First-principles data

Task: estimate the PBEsol ΔSCF on r2SCAN geometries result for a Ti atom (bonded to 1 O at 2.01 Å and 5 N at 2.05 to 2.14 Å; bonded to the added O; in the electrode's outer plane) at interstitial O (1.9 Å into the amorphous HfO2 from the electrode's outer plane) in a stack of amorphous HfO2 between TiN(001) electrodes (remark: atoms' shifts narrowly missed their lab check; one small model of the interface; the stack has a lower, rebuilt form; includes a wider rearrangement of the stack; atoms move off their sites).
Answer: defect-induced shift in the Ti 2p binding energy of the same atom 0.10 eV, initial-state component of the Ti 2p CLS vs. the same atom in the defect-free cell 0.09 eV and contribution of final-state screening to the titanium 2p XPS shift compared with the same atom without the defect 0.01 eV